In5ScN6 in Cm by PBEsol => mean distance from the Sc site to its 4 nearest neighbours 2.097 Å
ScGa$_2$BN$_4$ in #6 by PBE => mean distance from the Sc site to its 4 nearest neighbours 2.045 Å
GaScN2 in Cm by PBE => mean distance from the Sc site to its 4 nearest neighbours 2.093 Å
InSc$_2$N$_3$ in #12 by PBE => mean distance from the Sc site to its 4 nearest neighbours 2.171 Å